Simulation summary

## hexagonal CaLuNi₂P₂ (#194)
r2SCAN results
width of the spectral range with hyperbolic behavior: 0.13 eV
metric chroma (C*): 8
L*: 74
a*: -4
b*: 7
smallest eigenvalue of the plasma frequency tensor: 1.17 eV